formula & space group & case & functional & remark & substitution energy [eV] \\
\hline
Zr2GaSb3 & P-4m2 & Pb substituting for Ga, 1 in 4 & r²SCAN+SOC & - & 1.02 \\
beta-zinc diphosphide & P2$_{1}$/c, #14 & lead-on-zinc substitution (Pb$_{\mathrm{Zn}}$) (site 1 of 2), 1 in 16 & BLYP & doubtful: it includes the strain energy of another functional's geometry & 2.87 \\
Ag$_{5}$Se$_{4}$ & I4/m, #87 & gold-on-silver substitution (Au$_{\mathrm{Ag}}$) (6-fold site), 1 in 15 & optPBE-vdW & doubtful: it includes the strain energy of another functional's geometry & 0.12 \\
TaSn$_{2}$S$_{4}$Se$_{2}$ & P-3m1, #164 & aluminum-on-tin substitution (Al$_{\mathrm{Sn}}$), 1 in 8 & MS-B86bl & doubtful: it includes the strain energy of another functional's geometry & -1.13 \\
4Hc-tantalum diselenide & P6$_{3}$mc, #186 & iodine-on-selenium substitution (I$_{\mathrm{Se}}$) (site 2 of 4), 1 in 24 & r²SCAN+D3(BJ) & - & 0.18 \\
LaScC & Pmmn, #59 & barium-on-lanthanum substitution (Ba$_{\mathrm{La}}$), 1 in 12 & GGA-PBEsol & - & 0.73 \\
WAlO$_{4}$ & Cmmm, #65 & tin-on-tungsten substitution (Sn$_{\mathrm{W}}$), 1 in 4 & PET-OMAD-S (machine-learned potential) & - & 1.57 \\
Sc$_{3}$SiTe$_{2}$ & C2/m, #12 & iodine-on-tellurium substitution (I$_{\mathrm{Te}}$) (site 2 of 3), 1 in 12 & DFT-LDA & doubtful: it includes the strain energy of another functional's geometry & 0.32 \\